- Ca3Mg2Cu2P4 (space group P-3m1), neutral Ca-on-Mg antisite, 33-atom cell, from the pure elements: DFT-PBEsol formation energy E$_f$ 0.25 eV
- (010) Ba$_2$N$_2$At surface (space group No. 15), 8.8 Å film: rev-vdW-DF2 electron affinity χ 2.12 eV
- K$_3$ZrTa$_2$O$_9$ (space group No. 164), V$_{\mathrm{Ta}}^{0}$, 30-atom cell, from the pure elements: DFT-PBEsol formation energy E$_f$ 18.71 eV
- Pt$_{12}$PdIn$_3$ (space group No. 123), Cd$_{\mathrm{In}}$ (site 1 of 2), 1 in 6: DFT-PBEsol average DOS within approximately ±0.4 eV of the Fermi level 0.847 states/eV per atom
- silver aluminium telluride (space group No. 122), Lu$_{\mathrm{Ag}}$, 1 in 10: DFT-PBEsol lattice constant a 6.324 Å, c 12.19 Å, ⟨d⟩ from the doped site to its 4 NNs 2.876 Å, atomic volume change ΔΩ/Ω$_0$ 2.028 %
- Ta$_2$RuNiSi$_2$ (space group No. 160), Si$_{\mathrm{Ni}}^{0}$, 24-atom cell: DFT-PBEsol calculated HOMO-LUMO gap 0.000 eV
- Mn3SnN (space group Pm-3m): DFT-PBEsol lattice constant a 3.817 Å
- Mg2RhSi (space group P63/mmc), (10-10) surface, 10.8 Å film: hybrid DFT (HSE06) (remark: doubtful) average DOS within approximately ±0.2 eV of the Fermi level 0.316 states/eV per atom
- TaMoN (space group No. 129), Sb$_{\mathrm{Ta}}$, 1 in 8: hybrid DFT (HSE06) average DOS within approximately ±0.4 eV of the Fermi level 0.204 states/eV per atom
- Sn2Ge3Si7 (space group Pm), neutral Ge vacancy (site 3 of 3), 24-atom cell, from the pure elements: PBEsol+SOC (remark: doubtful: it includes the strain energy of another functional's geometry) formation energy E$_f$ 2.06 eV
- InSbSSe$_2$ (space group No. 156), atomically thin sheet, 1 layer: DFT (LDA) hole effective mass m$_h$* harmonically averaged over directions 0.379 m₀
- TaSn2S4Se2 (space group P1), neutral Se vacancy (next to 1 Sn and 2 Ta), 36-atom cell, from the pure elements: rVV10 formation energy E$_f$ 1.36 eV